ordered Si0.5Ge0.5 in Pm, neutral Ge-on-Si antisite defect (GeSi) (site 4 of 4), Si-rich limit, 32-atom supercell; SevenNet-l3i5 (machine-learned potential); formation energy E_f -0.02 eV
phenacite-type Ge3N4(0001), film thickness 6.2 Å; HSE06+D3(BJ); valence band maximum below the vacuum level 7.01 eV
RhPd2 in C2/m, (100) surface, 6.7 Å film; GGA-PBE; mean NN distance 2.716 Å; film thickness t from the outermost nuclear positions 4.598 Å; shortest interatomic distance 2.693 Å
In3PAsSb in Imm2, (100) surface, 8.7 Å film; revPBE+D3(BJ) (remark: doubtful: it includes the strain energy of another functional's geometry); specific surface energy 0.73 J/m^2
Hf2S(10-10) in P63/mmc, film thickness 5.8 Å; GGA-PBEsol; average DOS within approximately ±0.2 eV of the Fermi level 1.215 states/eV per atom
galena (PbS) in Fm-3m, (001) surface, 14.7 Å film; GGA-PBEsol; mean NN distance 2.823 Å; film thickness t from the outermost nuclear positions 11.60 Å; shortest interatomic distance 2.784 Å
ZnK4P2(11-20) in R-3m, film thickness 5.7 Å; HSE06@PBE; calculated lowest direct bandgap 1.118 eV
AlNbHfC in P-3m1; PET-OMAD-S (machine-learned potential); bulk modulus B 142 GPa
orthorhombic InS in Pnnm; LDA; heat of formation -0.69 eV per atom; vs experimental value: formation enthalpy = -0.7157 eV/atom (298.15 K)
Nb3Se2S4 in P1, ultrathin sheet, 2-layer stack; PBE+D3(BJ); workfunction 5.86 eV
SnSi5GeC5 in Cm; GGA-PBE; cell volume per atom 12.9 Å³/atom
ordered Cd0.2Hg0.8Se(100) in I-4m2, film thickness 8.9 Å; AM05; valence band maximum below the vacuum level 5.49 eV
1T-PtSe2 in P-3m1, Br substituting for Se, under -1.5% of biaxial strain in the (0001) plane, 1 in 18; PBE+D3(BJ); average DOS within approximately ±0.4 eV of the Fermi level 0.299 states/eV per atom
Al2BAs3 in P3m1, Si atom occupying an As lattice site (SiAs) (next to 1 B), 1-in-12 replacement; LDA (remark: doubtful: it includes the strain energy of another functional's geometry); energy of substitution 1.45 eV
WSSe, Sb atom occupying a S lattice site (SbS) in a sheet, 1-in-12 replacement; GGA-PBE (remark: doubtful); workfunction 4.94 eV
CdCl2-type CdBr2, ultrathin sheet, 3-layer stack; PBE+D3(BJ); mean NN distance 2.794 Å; thickness excluding van der Waals radii 15.85 Å; mean spacing of neighbouring layers 6.338 Å